Compound & Space group & System & Theory & Remark & Result \\
\hline
divanadium pentoxide (V$_{2}$O$_{5}$) & #14 & substitutional nitrogen impurity at the oxygen site (site 3 of 3), 5% N & vdW-DF2 & - & net spin magnetization integrated over the cell 1 Bohr magnetons; largest local magnetic moment (spin contribution) 0.733 Bohr magnetons \\
YAgTe$_{2}$O$_{8}$ & #82 & substitutional niobium impurity at the tellurium site (site 1 of 2), 1 in 8 & DFT-PBEsol & - & net spin magnetization integrated over the cell 1 Bohr magnetons; largest local magnetic moment (spin contribution) 0.157 Bohr magnetons \\
Ti$_{3}$CrN$_{4}$ (titanium chromium nitride) & #47 & substitutional tungsten impurity at the titanium site (site 2 of 2), 1 in 12 & DFT-r2SCAN & doubtful & net spin magnetization integrated over the cell 10.18 Bohr magnetons \\
Cs2AgAuCl6 & I4/mmm & Te substituting for Cl (next to 1 Ag), 1 in 24 & r2SCAN0 & - & net spin magnetization integrated over the cell 1 Bohr magnetons; largest local magnetic moment (spin contribution) 0.641 Bohr magnetons \\
CsCu$_{3}$S$_{2}$ (cesium copper sulfide) & #164 & substitutional arsenic impurity at the sulfur site, 1 in 12 & DFT-r2SCAN & doubtful: the moment doesn't fit the electron count, so bands are partly filled on this k-mesh & net spin magnetization integrated over the cell 0.556 Bohr magnetons; largest local magnetic moment (spin contribution) 0.081 Bohr magnetons \\
Ag$_{2}$SiS$_{3}$ & #9 & substitutional cadmium impurity at the silver site (site 1 of 2), 1 in 12 & DFT (LDA) & doubtful: the moment doesn't fit the electron count, so bands are partly filled on this k-mesh & net spin magnetization integrated over the cell 0.889 Bohr magnetons; largest local magnetic moment (spin contribution) 0.142 Bohr magnetons \\
intermetallic Co$_{7}$NiCu$_{4}$ & #156 & substitutional palladium impurity at the cobalt site (site 4 of 7), 14.3% Pd & r2SCAN+SOC & doubtful: the run may have ended in a false, metastable or unconverged electronic or spin state & net spin magnetization integrated over the cell 10.55 Bohr magnetons \\
LiSr$_{3}$TaO$_{6}$ (lithium strontium tantalum oxide) & #167 & substitutional magnesium impurity at the lithium site, 1 in 4 & r2SCAN+D3(BJ)-ATM & - & net spin magnetization integrated over the cell 0.926 Bohr magnetons; largest local magnetic moment (spin contribution) 0.085 Bohr magnetons \\
orthorhombic magnesium silicon nitride & - & substitutional antimony impurity at the magnesium site, 12.5% Sb & DFT-r2SCAN & - & net spin magnetization integrated over the cell 1 Bohr magnetons; largest local magnetic moment (spin contribution) 0.210 Bohr magnetons \\
BaNCOI & #62 & substitutional arsenic impurity at the carbon site, 1 in 8 & r2SCAN+rVV10 & - & net spin magnetization integrated over the cell 1 Bohr magnetons; largest local magnetic moment (spin contribution) 0.353 Bohr magnetons \\
HfCrAlC (hafnium chromium aluminum carbide) & #187 & neutral aluminum self-interstitial, 32-atom cell & DFT-r2SCAN & doubtful & net spin magnetization integrated over the cell 15.37 Bohr magnetons \\
Cd$_{3}$Sn$_{3}$WO$_{12}$ (cadmium tin tungsten oxide) & #146 & neutral tin-site vacancy, 38-atom cell & BLYP & - & net spin magnetization integrated over the cell 4 Bohr magnetons; largest local magnetic moment (spin contribution) 0.647 Bohr magnetons \\
CrIn$_{2}$SbO$_{8}$ & #65 & substitutional sulfur impurity at the oxygen site (next to 1 Cr), 1 in 16 & DFT-PBEsol & - & net spin magnetization integrated over the cell 2 Bohr magnetons; largest local magnetic moment (spin contribution) 1.068 Bohr magnetons \\
Ag2ZnSiS4 & Pc & As substituting for S (site 2 of 4), 1 in 16 & DFT-r2SCAN & - & net spin magnetization integrated over the cell 1 Bohr magnetons; largest local magnetic moment (spin contribution) 0.274 Bohr magnetons \\
LaOH & F-43m & neutral Li interstitial, 24-atom cell & TM & doubtful & net spin magnetization integrated over the cell 0.980 Bohr magnetons \\
BeSnPAs & #24 & substitutional niobium impurity at the tin site, 1 in 8 & r2SCAN+D3(BJ)-ATM & - & net spin magnetization integrated over the cell 1 Bohr magnetons; largest local magnetic moment (spin contribution) 0.609 Bohr magnetons \\
NaLiSiH$_{6}$ & #149 & neutral sodium on the silicon site, 72-atom cell & MS2 & doubtful: the moment doesn't fit the electron count, so bands are partly filled on this k-mesh & net spin magnetization integrated over the cell 0.523 Bohr magnetons; largest local magnetic moment (spin contribution) 0.026 Bohr magnetons \\
intermetallic RhCo$_{6}$Ni$_{2}$Al$_{3}$ & #69 & neutral rhodium on the cobalt site (next to 4 Al, 4 Co, 2 Ni and 2 Rh), 36-atom cell & DFT-r2SCAN & - & net spin magnetization integrated over the cell 33.67 Bohr magnetons; largest local magnetic moment (spin contribution) 1.932 Bohr magnetons \\
intermetallic NaMnBi & #129 & substitutional arsenic impurity at the bismuth site, 1 in 8 & DFT-r2SCAN & - & net spin magnetization integrated over the cell 0.000 Bohr magnetons; largest local magnetic moment (spin contribution) 4.359 Bohr magnetons \\
K2AgSb & Cmcm & Se substituting for Sb, 12.5% Se & r2SCAN+D3(BJ) & doubtful & net spin magnetization integrated over the cell 0.161 Bohr magnetons; largest local magnetic moment (spin contribution) 0.007 Bohr magnetons \\
hexagonal digallium trisulfide & #169 & substitutional cobalt impurity at the gallium site (site 1 of 2), 1 in 12 & DFT-PBEsol & - & net spin magnetization integrated over the cell 2 Bohr magnetons; largest local magnetic moment (spin contribution) 1.569 Bohr magnetons \\
Rb$_{3}$FeO$_{3}$ (rubidium iron oxide) & #12 & substitutional cobalt impurity at the iron site, 1 in 6 & DFT (LDA) & - & net spin magnetization integrated over the cell 1 Bohr magnetons; largest local magnetic moment (spin contribution) 3.828 Bohr magnetons \\
tin(II) oxide (SnO) & #29 & substitutional copper impurity at the tin site, 1 in 16 & GAM & - & net spin magnetization integrated over the cell 0.948 Bohr magnetons; largest local magnetic moment (spin contribution) 0.460 Bohr magnetons \\
Cs$_{2}$TiSb$_{2}$ (cesium titanium antimonide) & #72 & neutral cesium self-interstitial, 30-atom cell & DFT-PBEsol & - & net spin magnetization integrated over the cell 1 Bohr magnetons; largest local magnetic moment (spin contribution) 0.411 Bohr magnetons \\
zinc blende indium monoarsenide & #216 & substitutional manganese impurity at the indium site, 6.25% Mn & BEEF-vdW & doubtful: the moment doesn't fit the electron count, so bands are partly filled on this k-mesh & net spin magnetization integrated over the cell 3.754 Bohr magnetons; largest local magnetic moment (spin contribution) 3.851 Bohr magnetons \\
perovskite potassium metatantalate & - & substitutional tungsten impurity at the potassium site, 1 in 8 & LAK & doubtful: the moment doesn't fit the electron count, so bands are partly filled on this k-mesh & net spin magnetization integrated over the cell 3.785 Bohr magnetons; largest local magnetic moment (spin contribution) 3.001 Bohr magnetons \\
K$_{2}$CrOF$_{5}$ & #15 & neutral oxygen-site vacancy, 36-atom cell & r2SCAN+rVV10 & - & net spin magnetization integrated over the cell 6 Bohr magnetons; largest local magnetic moment (spin contribution) 2.444 Bohr magnetons \\
Sc$_{2}$In$_{2}$GaN$_{5}$ (scandium indium gallium nitride) & #166 & neutral indium-site vacancy, 30-atom cell & DFT-PBEsol & doubtful: the moment doesn't fit the electron count, so bands are partly filled on this k-mesh & net spin magnetization integrated over the cell 1.125 Bohr magnetons; largest local magnetic moment (spin contribution) 0.288 Bohr magnetons \\
InGa$_{2}$N$_{2}$As & #156 & neutral arsenic on the indium site (site 1 of 2), 48-atom cell & rMS-RPBEl & doubtful & net spin magnetization integrated over the cell 0.000 Bohr magnetons \\
KGdS$_{2}$ (potassium gadolinium sulfide) & #166 & substitutional nitrogen impurity at the sulfur site, 3.85% N & DFT-PBEsol & - & net spin magnetization integrated over the cell 90 Bohr magnetons; largest local magnetic moment (spin contribution) 6.923 Bohr magnetons \\
hexagonal delafossite ScCuO$_{2}$ & - & substitutional platinum impurity at the scandium site, 1 in 8 & WC & - & net spin magnetization integrated over the cell 1 Bohr magnetons; largest local magnetic moment (spin contribution) 0.526 Bohr magnetons \\
tetragonal SrTiO3 & I4/mcm & Ru substituting for Ti, 1 in 8 & PBEsol+SOC & - & net spin magnetization integrated over the cell 1.984 Bohr magnetons; largest local magnetic moment (spin contribution) 1.309 Bohr magnetons; maximum magnitude of the site-projected orbital moment 0.167 Bohr magnetons \\